Computed values

r²SCAN+rVV10 run on PdC10N2H8Br2Cl2 [P-1] finished: mean Bader basin volume (N) = 11.9 Å³, mean Bader basin volume (H) = 6.1 Å³, mean Bader basin volume (Pd) = 18.7 Å³, mean Bader basin volume (C) = 10.4 Å³, mean Bader basin volume (Br) = 34.7 Å³, mean Bader basin volume (Cl) = 31.0 Å³
DFT-r2SCAN run on YMn4Ge6 [I-42m] finished: mean Bader basin volume (Y) = 15.8 Å³, mean Bader basin volume (Mn) = 12.2 Å³, mean Bader basin volume (Ge) = 19.8 Å³
DFT-r2SCAN run on orthorhombic Ag14GeMg [Amm2, No. 38] finished: mean Bader basin volume (Mg) = 6.1 Å³, mean Bader basin volume (Ag) = 18.0 Å³, mean Bader basin volume (Ge) = 20.1 Å³
DFT-r2SCAN run on triclinic Ca2N3W [P-1, No. 2] finished: mean Bader basin volume (Ca) = 12.9 Å³, mean Bader basin volume (W) = 13.7 Å³, mean Bader basin volume (N) = 17.3 Å³
DFT-r2SCAN run on YMgGaS4 [Imma] finished: mean Bader basin volume (Y) = 13.9 Å³, mean Bader basin volume (Mg) = 5.8 Å³, mean Bader basin volume (Ga) = 13.1 Å³, mean Bader basin volume (S) = 29.7 Å³
DFT-r2SCAN run on tetragonal Ga8PtY2 [P4/mmm, No. 123] finished: mean Bader basin volume (Y) = 15.1 Å³, mean Bader basin volume (Pt) = 23.0 Å³, mean Bader basin volume (Ga) = 19.0 Å³
DFT-r2SCAN run on MnAu5Zn4 [P4/mmm] finished: mean Bader basin volume (Mn) = 11.2 Å³, mean Bader basin volume (Au) = 20.3 Å³, mean Bader basin volume (Zn) = 11.3 Å³
DFT-r2SCAN run on orthorhombic Ir2NiSi2Y [Imma, No. 74] finished: mean Bader basin volume (Y) = 14.3 Å³, mean Bader basin volume (Ni) = 12.7 Å³, mean Bader basin volume (Ir) = 21.3 Å³, mean Bader basin volume (Si) = 10.7 Å³
DFT-r2SCAN run on hexagonal B2Ni7Yb3 [P63/mmc, No. 194] finished: mean Bader basin volume (Yb) = 14.5 Å³, mean Bader basin volume (Ni) = 13.6 Å³, mean Bader basin volume (B) = 7.9 Å³
DFT-r2SCAN run on Li3CmSe3 [R-3] finished: mean Bader basin volume (Li) = 3.9 Å³, mean Bader basin volume (Cm) = 20.6 Å³, mean Bader basin volume (Se) = 42.3 Å³
DFT-r2SCAN run on tetragonal BaFMnP [P4/nmm, No. 129] finished: mean Bader basin volume (Ba) = 24.7 Å³, mean Bader basin volume (Mn) = 13.5 Å³, mean Bader basin volume (P) = 29.7 Å³, mean Bader basin volume (F) = 14.8 Å³
r²SCAN+rVV10 run on orthorhombic C8H4N2 [Pmn21, No. 31] finished: mean Bader basin volume (C) = 10.6 Å³, mean Bader basin volume (H) = 6.2 Å³, mean Bader basin volume (N) = 23.4 Å³